Computed values

Calculations on Mn substituting for Al at the coincidence interface of Al3Sc(111) with N-terminated WC-type TaN(0001) (substituting on the most compressed Al site, one solute atom per 0.87 nm², matched at 1:4 surface cells, rotated by 0°, TaN strained by -1.6% and -1.6%) with r2SCAN (remark: not checked against measurements; an idealized interface, with no sites tried inside the TaN) yield a segregation energy from substitutional solution in the Al$_{3}$Sc bulk (negative when the solute is bound) of -0.16 eV.